When Pt8Zr (space group I4/mmm, tetragonal) is calculated with DFT (r2SCAN), the E_form is -0.55 eV/atom.
When LaPdZnGe2 (space group I-4m2) is calculated with hybrid DFT (HSE06), the near-Fermi-level density of states (DOS, window half-width ≈ 0.4 eV) is 0.202 states/eV per atom.
When Ge-site Pb (Pb_Ge) (site 2 of 13) in ordered Ge6.5Si0.5C (space group P1, triclinic) (sublattice concentration 1/26) is calculated with MS0 (remark: doubtful: it includes the strain energy of another functional's geometry), the substitutional energy is 0.48 eV.
We ran hybrid DFT (HSE06) on C-site B (B_C) in SnC2O4 (tin(II) oxalate) (space group C2/c, monoclinic) (sublattice concentration 1/12) (remark: doubtful: it includes the strain energy of another functional's geometry) and found that its substitutional energy is -0.18 eV.